First-principles data

When BaTaPO2 (space group #123) is calculated with PBEsol, the lowest zone-center optical phonon frequency (negative if imaginary) is -162.0 cm^-1.